Computed values

Calculations on HfZrO$_{4}$ (HZO) (space group P2$_{1}$/c) with LDA (remark: doubtful: it includes the strain energy of another functional's geometry) yield a ΔE relative to Pban of 58.71 meV per atom.